Calculated properties

At the r2SCAN+rVV10 level, I6RbSbSn in P312 shows a nearest neighbours (Sb–I) of 3.04 Å, a nearest neighbours (Sn–I) of 3.17 Å and a nearest neighbours (Rb–I) of 3.58 Å.

At the r2SCAN+rVV10 level, C10H10N2NiS8 in P21/c shows a nearest neighbours (H–C) of 1.09 Å, a nearest neighbours (N–C) of 1.37 Å, a nearest neighbours (C–C) of 1.39 Å, a nearest neighbours (C–S) of 1.64 Å and a nearest neighbours (Ni–S) of 2.14 Å.

At the r2SCAN+rVV10 level, Sb4Sc3Y in Cmmm shows a nearest neighbours (Sc–Sb) of 2.91 Å and a nearest neighbours (Y–Sb) of 3.03 Å.

At the DFT (r2SCAN) level, ordered FeSe1.5S0.5 in Pm shows a nearest neighbours (Fe–S) of 2.26 Å and a nearest neighbours (Fe–Se) of 2.33 Å.